compound  system  theory  remark  impurity-induced excess boundary resistance (resistance × area) [fΩ m²]  Sharvin-corrected specific resistance [fΩ m²]  mean electron reflectivity [%]  Landauer conductance per unit area [×10¹⁵ S/m²]
Ag segregated at the fcc Cu Σ5 (310)[001] symmetric tilt GB  on Cu sites, solute coverage 1.24 atoms/nm²  LAK + Landauer transport  the same calculation in r2SCAN missed its lab check on pure metals' clean boundaries  0.007  0.164  15.8  0.9615